Computed values

crystal  functional  remark  result
amorphous Si0.6Nb0.4O2.2 on 4H-SiC  r2SCAN with hybrid band edges  a learned potential made the glass  hole barrier 2.936 eV
NiAl(110)/SrBi2Ta2O9(110)  r2SCAN+rVV10  -  shortest distance across 1.80 Å; interface dipole 1.13 eV
MgGeP2(001) with a Ge(100) overlayer  r2SCAN+rVV10 with HSE06 band edges  this method missed its lab check  valence offset (film less substrate) 1.16 eV; conduction offset (film less substrate) -0.25 eV
CaH2(001) contacted by CoAl(111)  r2SCAN+rVV10 with HSE06 band edges  this method failed a lab check: a barrier's change between two metals on one substrate  electron barrier 1.29 eV; hole barrier 2.84 eV